Calculations on the reaction CH2CH(CH3)2* → H* + CH2C(CH3)2(g) (β-hydride elimination; the group's β H atom goes to a surface Si atom that is two bonds from its site) at the two atoms of one dimer (Si-CH2CH(CH3)2 and Si-H) on otherwise uncovered silicon (001) surface with 2×1 periodicity (2.36 nm² surface cell) with transition-state theory on RPBE//r²SCAN+rVV10 (remark: not checked against measurements; a state with two lone dangling bonds may have a lower, spin-polarized form; the products lie above the transition state) yield a log10 of k in 1/s for the activated step at a temperature of 400 °C of 4.9, a log10 of k in 1/s for the activated step at a temperature of 600 °C of 6.8, a log10 of k in 1/s for the activated step at a temperature of 800 °C of 8.1 and a log10 of k in 1/s for the activated step at a temperature of 1000 °C of 8.9.